Q: What does optB88-vdW give for ordered Hf0.375Zr0.625N [P-6m2, hexagonal] (P-6m2 configuration, 12% heteroatomic pairs) (remark: doubtful: it includes the strain energy of another functional's geometry)?
A: The energy per atom referenced to the P-6m2-ordered phase with 38% unlike pairs is 1.465 meV/atom.

Task: estimate the RPBE result for Ca3SSe2 [P-6m2] (P-6m2 order with 19% unlike pairs) (remark: doubtful: it includes the strain energy of another functional's geometry).
Answer: energy per atom referenced to the P-6m2-ordered phase with 38% unlike pairs -9.473 meV/atom

Task: estimate the PBE+D3(BJ) result for K3ClBr2 [P3m1, trigonal] (P3m1 configuration, 12% heteroatomic pairs) (remark: doubtful: it includes the strain energy of another functional's geometry).
Answer: energy per atom referenced to the P-6m2-ordered phase with 38% unlike pairs 0.705 meV/atom